Calculated properties

* Ge3SiO8 (Cmmm): HSEsol magnetic moment per atom 0.00 μB per atom
* IrZn4C3 (P-3): r2SCAN magnetic moment per atom 0.00 μB per atom
* La2Be2GeSi (P-6m2): r2SCAN magnetic moment per atom 0.19 μB per atom
* CuFeSc2O5 (Pmma): r²SCAN+U magnetic moment per atom 0.00 μB per atom
* La2FeRhTe6 (P-3m1): r²SCAN+rVV10 (remark: the magnetic order is undecided) magnetic moment per atom 0.00 μB per atom
* Tl2Ti2O7 (Fd-3m): r²SCAN+U+rVV10 magnetic moment per atom 0.00 μB per atom
* KTaS4 (P3_1): r2SCAN magnetic moment per atom 0.00 μB per atom
* Ca3NbO5 (C2/m): HSE06 magnetic moment per atom 0.00 μB per atom
* InAlSe2S (P6_1): r2SCAN magnetic moment per atom 0.00 μB per atom
* AlSi4C4N (R3m): r2SCAN magnetic moment per atom 0.00 μB per atom
* Fe5Pd (Cmmm): r2SCAN magnetic moment per atom 2.41 μB per atom
* Cr2Ga3Si (P2): r2SCAN magnetic moment per atom 0.04 μB per atom
* SrAgTiNbO6 (R3): r2SCAN magnetic moment per atom 0.00 μB per atom
* Nb5Si2 (C2/m): r2SCAN magnetic moment per atom 0.00 μB per atom
* Zr8C4N3 (C2/m): r2SCAN magnetic moment per atom 0.00 μB per atom
* NiPd2O3 (Cm): r²SCAN+U magnetic moment per atom 0.01 μB per atom
* Al2WN4 (Cc): r2SCAN magnetic moment per atom 0.00 μB per atom
* RbMnP (I4/mmm): r²SCAN+rVV10 magnetic moment per atom 0.00 μB per atom
* Na4LiF5 (P3m1): r²SCAN+U magnetic moment per atom 0.00 μB per atom
* Sr3Y2Sb4 (Pmc2_1): r2SCAN magnetic moment per atom 0.00 μB per atom
* Pd10In7 (Cm): r2SCAN magnetic moment per atom 0.00 μB per atom
* Fe4OTe5 (Pmc21): r2SCAN magnetic moment per atom 0.00 μB per atom
* Gd2Zn2O5 (Pbcn): r2SCAN magnetic moment per atom 0.00 μB per atom
* Ca3LaAs3 (P2_13): r2SCAN magnetic moment per atom 0.00 μB per atom